Computed values

r2SCAN+rVV10 run on SrSnGe [Pnma] finished: ΔH_f = -0.52 eV/atom
r2SCAN run on Co3ZnSn2 [P6/mmm] finished: bulk modulus = 111 GPa
HSE06 run on MgZn2O3 [P63mc] finished: ΔH_f = -1.93 eV/atom
HSE06 run on Cu2InBS4 [I-4] finished: calculated VBM–CBM gap = 2.46 eV